formula; space group; system; functional; remark; result
surface reaction CH3C(C)C(CH)(CH3)O* + O* ⟶ CH3C(C)C(C)(CH3)O* + OH* on the Ru(0001) slab; -; -; optB88-vdW//rev-vdW-DF2; not checked against measurements; ΔEr (each adsorbed species calculated separately) 0.36 eV
SiO2/Si3N4 (model 2); -; "Si atom (bonded to 4 O at 1.60 to 1.64 Å; 5.1 Å into the amorphous SiO2 from the interface) in a stack"; DFT-HSE06; one small model of the interface; ground-state IAO charge of Si 1.81 e
Al/Ta co-substituted ZrO2 (monoclinic, P21/c) with cation fractions of 6.25% and 6.25%, respectively; -; coherent with the (001) plane of the polar phase at +2% biaxial strain, in its own most stable orientation, one SQS supercell (Zr28Al2Ta2O64); r2SCAN+rVV10; -; "mean Z* of Al 3.51 e; mean Z* of Zr 5.27 e; mean Z* of Ta 6.32 e; mean Z* of O -2.61 e"
zirconium boride; P6/mmm; interstitial cobalt diffusion; RPBE on r2SCAN geometries; "not checked against measurements; may not be converged with the cell's size"; transition-state solution energy of Co, highest saddle, vs. elemental bulk Co 7.61 eV
bare Cu(111); -; intact adsorbed AlCl, coverage 1.14 per nm²; r2SCAN on r2SCAN+rVV10 geometries; -; adsorbate-modified work function 5.09 eV
γ-titanium monoaluminide; -; r2SCAN-relaxed structure; r2SCAN + Boltzmann transport with a constant mean free path; "this method missed its lab check; the bands' parts of the mean Hall coefficient nearly cancel, so unequal scattering could change even its sign"; "295 K Hall concentration (unsigned, from the mean Hall coefficient) 54.1 ×10²² cm⁻³; 295 K Hall mobility per nm of MFP 0.127 cm²/(V s)"
α-cristobalite SiO2(101) with 4.9 Q3 silanols (single Si-OH) per nm²; -; "reaction O-TaCl4* + BH3 → O-TaHCl3* + BH2Cl (ligand swap with a co-reactant; following O-H* + TaCl5 → O-TaCl4* + HCl; the grafted Ta is bonded to one O and one OH of the surface), 1.63 nm² slab cell"; HSE06-D3(BJ)//r2SCAN+rVV10; not checked against measurements; "pre-reaction adsorption energy, negative when bound -0.93 eV; ΔE_rxn from the separated reactants to the separated products 0.37 eV; E_rxn at the most stable site found (separated products vs. separated reactants) 0.24 eV; E(adsorbed products) − E(separated reactants), before desorption -0.34 eV; desorption energy of the volatile product 0.71 eV"
gaseous InMe2(iPr)⁺; -; doublet, cation of: isopropyldimethylindium; ωB97X-D3(BJ); -; "min. In-C distance (centre to ligand) 2.093 angstrom; longest center-to-ligand In–C distance 2.520 angstrom; smallest angle subtended at indium by two bonded carbon atoms 98 deg; widest angle at indium between two In–C bonds 162 deg"